Computed values

[DFT-LDA] NiAs-type AlAs (P63/mmc, #194), B replacing Al (B_Al), 1/18 substitution: D(E) averaged from about 0.4 eV below to about 0.4 eV above EF = 0.239 states/eV per atom
[DFT (PBEsol)] Zr4CN3 (P-1), Cl substituting for C, 1 in 4: D(E) averaged from about 0.4 eV below to about 0.4 eV above EF = 0.312 states/eV per atom
[DFT (PBEsol)] WFePd6 (P4/mmm, #123), Ni replacing Fe (Ni_Fe), 1/4 substitution (remark: doubtful): D(E) averaged from about 0.4 eV below to about 0.4 eV above EF = 0.923 states/eV per atom, DOS spin polarization near EF = -25.52 %, net magnetic moment of the simulation cell (spin only) = 12.12 μ_B, maximum spin magnetic moment on a single atom = 3.359 μ_B
[DFT (PBEsol)] URhGa (P-62m, #189), neutral Rh vacancy defect (v_Rh) (next to 3 Ga and 6 U), simulation box of 27 atoms: D(E) averaged from about 0.4 eV below to about 0.4 eV above EF = 1.526 states/eV per atom, DOS spin polarization near EF = 16.66 %, net magnetic moment of the simulation cell (spin only) = 5.971 μ_B, maximum spin magnetic moment on a single atom = 1.051 μ_B